DFT results

Si(100)-(2×1) surface with every surface dimer terminated by one H per atom, etch step (*O)2(*SiH)SiF + HF(g) → (*O)2SiF2 + *SiH2 (HF breaking the Si-Si dimer bond; O inserted in two of its back bonds), 1.18 nm² cell; RPBE//r²SCAN+rVV10 (remark: r2SCAN+rVV10 missed its lab check on barriers); activation barrier relative to the adsorbed state: 1.67 eV; E$_{TS}$ − E$_{separated}$ reactants: 1.63 eV; reverse activation barrier, E$_{a}$,rev: 3.06 eV
Cl/Ge(110), reaction P(SiH3)3(g) + Cl* → P(SiH3)2* + SiH3Cl(g) (exchange with a surface group; the two bonds swap partners) at a surface Ge atom, 1.36 nm² cell; ωB97M-V//r²SCAN+rVV10 with a CCSD(T) cluster correction (remark: not checked against measurements; includes the strain of a crowded layer); activation barrier relative to the adsorbed state: 2.41 eV; E$_{TS}$ − E(separated reactants): 1.96 eV; reverse barrier from the adsorbed products: 0.37 eV
α-cristobalite SiO$_{2}$(101) terminated by 4.9 non-geminal single silanol groups per nm², reaction O-H* + RuCpEt(CO)2 → O-Ru(C5H5)(CO)2* + C2H6 (first ligand exchange), 1.63 nm² cell; RPBE//r²SCAN+rVV10 (remark: r2SCAN+rVV10 missed its lab check on barriers); activation barrier relative to the adsorbed state: 1.43 eV; E$_{TS}$ − E(separated reactants): 1.70 eV; reverse barrier from the adsorbed products: 1.58 eV; overall energy barrier including desorption (largest rise from any state to a later one): 1.70 eV
β-Si3N4(0001) with 6.0 NH2 and 6.0 NH per nm², etch step (*N)HfF3 + H2O(g) → *NH + HfF3(OH)(g) (H2O breaking the last Hf-N back bond; once the site has reacted with 2 HF; Hf in place of the reacting Si atom; the site also has a dative bond to *NH2), 1.50 nm² cell; RPBE//r²SCAN+rVV10 (remark: r2SCAN+rVV10 missed its lab check on barriers); activation barrier relative to the adsorbed reactants: 0.76 eV; energy of the transition state with respect to the infinitely separated reactants: 0.75 eV; reverse barrier from the adsorbed products: 1.06 eV; overall energy barrier (largest increase from any state to a subsequent one, including desorption): 0.76 eV
H-covered Si(001)-2×1, with its top two layers of Ge, reaction H* + H* → H2(g) (recombinative desorption; both atoms leave one Ge atom) with both atoms from the first of two neighbouring top atoms that aren't dimerised (GeH-H and GeH-H), 2.36 nm² cell; rev-vdW-DF2//r²SCAN+rVV10 (remark: r2SCAN+rVV10 missed its lab check on barriers); activation energy: 1.51 eV; reverse barrier from the adsorbed products: 0.71 eV
clean (110) facet of Mo, reaction PhCOOH → C7H5O2* + H* (by C-H scission; PhCOOH = benzoic acid), 1.12 nm² cell; r²SCAN+rVV10 (remark: this method missed its lab check on barriers); activation energy from the adsorbed state: 1.07 eV; energy of the transition state with respect to the separated reactants: -3.17 eV
a-Al$_{2}$O$_{3}$ with a surface OH coverage of 7.2 per nm², reaction O-H* + Mo(PhEt)2 → O-Mo(PhEt)(PhEt·H)* (Mo(PhEt)2 = bis(ethylbenzene)molybdenum) at a full inhibitor layer of ethanol (bound by EtOH + OH* → C2H5O* + H2O; 5.4 per nm²), less one molecule per cell,, 1.11 nm² cell; HSE06-D3(BJ)//r²SCAN+rVV10 (remark: not checked against measurements; a spectator ligand has slipped on or left its metal; an unconfirmed saddle; crowded by its periodic images; one patch of a glass that a learned potential made; the slab has a lower form); activation energy from the adsorbed state: 2.85 eV
clean (110) facet of W, reaction C5H7O2* + H2O → Hacac + OH* at a full inhibitor layer of acetylacetone (enol) (bound by Hacac → C5H7O2* + ½ H2; 2.7 per nm²), 1.48 nm² cell; rev-vdW-DF2//r²SCAN+rVV10 (remark: r2SCAN+rVV10 missed its lab check on layers' densities and losses); activation energy from the adsorbed state: 0.55 eV; energy of the transition state with respect to the separated reactants: 0.26 eV; E(adsorbed products) − E(separated reactants): 0.15 eV; reaction energy from the separated reactants to the separated products: 2.14 eV; net reaction energy with reactants and products at infinite separation and the surface annealed: 1.63 eV; gaseous product desorption energy: 1.99 eV
otherwise clean GaAs(110), reaction C2H5* → H* + C2H4(g) (β-hydride elimination; the group's β H atom goes to a surface As atom that is bonded to its site) at two bonded surface atoms (Ga-C2H5 and bare As), 1.35 nm² cell; rev-vdW-DF2//r²SCAN+rVV10 (remark: not checked against measurements); activation energy: 1.55 eV; reverse barrier from the adsorbed products: 0.44 eV; overall energy barrier including desorption (largest rise from any state to a later one): 1.55 eV
clean TiN (100) facet, reaction [C6H5S]* + Ru(tmm)(CO)3 → [C6H5S]Ru(tmm)(CO)2* + CO (Ru(tmm)(CO)3 = tricarbonyl(trimethylenemethane)ruthenium) at a full inhibitor layer of benzenethiol (bound by PhSH → C6H5S* + ½ H2; 2.8 per nm²), 1.78 nm² cell; rev-vdW-DF2//r²SCAN+rVV10 (remark: not checked against measurements; a higher saddle may lie on the way; a spectator ligand has slipped on or left its metal; an unconfirmed saddle; its electronic state is in doubt); activation energy from the adsorbed state: 1.54 eV
hydrogenated amorphous silicon nitride (SiN:H) with 20% H (modelled as Si44N62H26), reaction Si-N + CH3OH → Si-OCH3 + H-N of one molecule with one Si-N bond, mean over 3 typical bonds; r²SCAN+rVV10 (remark: barely checked against measurements; the glass is a bond-switching model; probably about 0.2 eV too low, to judge by coupled cluster on molecules; many such bonds gave no path; at some sites the attacked bond doesn't fully break; a higher saddle may lie on the way; at some sites it includes the molecule's move from another atom, where it may react more easily); ΔE‡ relative to the molecule's lowest minimum beside the bond: 1.84 eV
a-HfO$_{2}$ with a surface OH coverage of 6.7 per nm², reaction HfCp2Cl2 → HfC10H10Cl* + Cl* (HfCp2Cl2 = dichlorobis(cyclopentadienyl)hafnium), 1.19 nm² cell; rev-vdW-DF2//r²SCAN+rVV10 (remark: r2SCAN+rVV10 missed its lab check on barriers; one patch of a glass that a learned potential made; the saddle covers only part of the step); activation energy from the adsorbed state: 1.08 eV; energy of the transition state with respect to the separated reactants: -0.08 eV
AlN(10-10), with one F on each top Al and one H on each top N, etch step *AlF + *N + HF(g) + H2O(g) → *AlF-F + *N-H + H2O(g) (HF splitting its H-F bond over AlF and N, with H2O as the proton's relay), 0.93 nm² cell; RPBE//r²SCAN+rVV10 (remark: not checked against measurements); activation barrier relative to the adsorbed reactants: 2.99 eV; energy of the transition state with respect to the infinitely separated reactants: 2.47 eV; reverse barrier from the adsorbed products: 0.44 eV
otherwise clean Si(001)-2×1 with one C atom in the nearest top site of the same kind that isn't bonded to the site, reaction SiH2Cl* → SiH2* + Cl* (decomposition of an adsorbed fragment; the group's Cl moves to a surface Si atom that is three or more bonds from its site, and its Si atom bonds to a surface Si atom that is two bonds from its site) at the two atoms of one dimer (Si-SiH2Cl and Si-Cl), 2.36 nm² cell; RPBE//r²SCAN+rVV10 (remark: r2SCAN+rVV10 missed its lab check on barriers; a state with two lone dangling bonds may have a lower, spin-polarized form); activation energy: 0.90 eV; barrier for the reverse reaction: 1.07 eV
clean (111) facet of Cu, reaction MeSO3H → CH3O3S* + H* (by C-H scission; MeSO3H = methanesulfonic acid), 0.88 nm² cell; RPBE//r²SCAN+rVV10 (remark: r2SCAN+rVV10 missed its lab check on barriers); activation energy from the adsorbed state: 1.85 eV; energy of the transition state with respect to the separated reactants: 2.08 eV